[r²SCAN] ilmenite-type MnNiO3: largest atom-resolved magnetic moment = 2.43 μB, saturation magnetic polarisation J_s = 0.25 T, magnetic energy difference ΔE = E_other − E_FM (lowest-energy other order) = -115 meV per magnetic atom [observed: ordered moment = 2.2 μB (for Mn, neutron diffraction), saturation magnetisation = 0.126 T (ilmenite, 298 K)]
[r²SCAN] Y3Ge [Pnma] (remark: the magnetic order is undecided): largest atom-resolved magnetic moment = 0.16 μB, saturation magnetic polarisation J_s = 0.11 T, magnitude of the spin polarization at the Fermi level = 22 %, magnetic energy difference ΔE = E_other − E_FM (lowest-energy other order) = 0.6 meV per magnetic atom
[r²SCAN+rVV10] Fe3WGe4 [R3]: largest atom-resolved magnetic moment = 2.43 μB, saturation magnetic polarisation J_s = 0.73 T, magnitude of the spin polarization at the Fermi level = 23 %, magnetic energy difference ΔE = E_other − E_FM (lowest-energy other order) = 18 meV per magnetic atom
[r²SCAN+U] Cd2CuO3 [C2/c]: largest atom-resolved magnetic moment = 0.63 μB, saturation magnetic polarisation J_s = 0.00 T, magnetic energy difference ΔE = E_other − E_FM (lowest-energy other order) = -7.4 meV per magnetic atom